Calculated properties

HSE06 gives interstitial Cu in monoclinic HfO2 [P21/c] (net spin 0 μB at charge +3 and 1 μB at charge +2) (remark: such values missed their lab check) a relaxation energy in charge state +3, from the equilibrium geometry of charge state +2 of 1.00 eV, a dimensionless Huang–Rhys coupling constant S for the defect relaxing in charge state +3 from its charge +2 geometry of 20, an effective phonon energy at charge +3, +3/+2 configuration coordinate of 42 meV, a relaxation energy in charge state +2, from the equilibrium geometry of charge state +3 of 1.11 eV, a dimensionless Huang–Rhys coupling constant S for the defect relaxing in charge state +2 from its charge +3 geometry of 23 and an effective phonon energy at charge +2, +3/+2 configuration coordinate of 41 meV.